Calculated properties

PBE run on Zr2Hf2Se3S5, 2D sheet finished: conduction band minimum below the vacuum level = 5.21 eV
SCAN run on Bi2Te2Se (space group R-3m), 2D sheet, number of layers: 2 finished: conduction band minimum below the vacuum level = 4.59 eV
HSE06@PBE run on InBi2SbS2Te4 (space group Pm), 2D sheet, layer number N = 1 (remark: doubtful) finished: conduction band minimum below the vacuum level = 4.17 eV
HSE06 run on BiSbTeSe2, 2D sheet (remark: doubtful) finished: conduction band minimum below the vacuum level = 4.69 eV
HSE06@PBE run on Sn6TeSSe10, sheet (remark: doubtful) finished: conduction band minimum below the vacuum level = 5.07 eV
PBEsol run on wurtzite CdS, (11-20) face, 8.4 Å slab finished: conduction band minimum below the vacuum level = 4.37 eV; vs measured: CdS (P63mc): electron affinity = 4.5 eV (n-type)
rVV10 run on 2H-WTe2, 2D sheet, layer number N = 1 finished: conduction band minimum below the vacuum level = 3.80 eV
LDA run on AuSe, (010)-oriented film, ca. 8 Å thick, outermost gold exchanged for silver finished: conduction band minimum below the vacuum level = 4.61 eV